TASK on r2SCAN+rVV10 geometries predicts that rhenium-doped 2H-MoTe$_{2}$ (P63/mmc) at a doping level of 2.6×10²⁰ atoms/cm³ (2% Mo-site substitution) (bulk layered, fixed cell of the undoped crystal (r2SCAN+rVV10), periodic neutral dopants, C2v site, SOC excluded) (remark: not checked against measurements; another form is close in energy, and other methods may prefer it) has an energy of the conduction valley at K relative to the band edge in the undoped host of 0.026 eV, a Δ(E_K − E$_{CBM}$) of the conduction valley at K on doping of -0.007 eV, an E$_{v}$ − E$_{v}$,K (undoped host) of 0.038 eV and a doping-induced change in the depth of the K valence valley below the VBM of -0.006 eV.
LAK on r2SCAN+rVV10 geometries gives sulfur-doped 2H-MoTe$_{2}$ (P63/mmc) at a doping level of 2.6×10²⁰ atoms/cm³ (1% Te-site substitution) (layered bulk, periodic dopants (q = 0), undoped r2SCAN+rVV10 cell, w/o SOC) (remark: not checked against measurements) an energy of the conduction valley at K relative to the band edge in the undoped host of 0.171 eV, a Δ(E_K − E$_{CBM}$) of the conduction valley at K on doping of -0.018 eV, an E$_{v}$ − E$_{v}$,K (undoped host) of 0.025 eV and a doping-induced change in the depth of the K valence valley below the VBM of 0.015 eV.
r2SCAN on r2SCAN+rVV10 geometries predicts that niobium-doped 2H-MoS$_{2}$ (P63/mmc) at a doping level of 5.8×10²⁰ atoms/cm³ (3.12% Mo-site substitution) (layered bulk, periodic dopants (q = 0), undoped r2SCAN+rVV10 cell, w/o SOC) (remark: not checked against measurements) has an energy of the conduction valley at K relative to the band edge in the undoped host of 0.064 eV and a Δ(E_K − E$_{CBM}$) of the conduction valley at K on doping of 0.007 eV.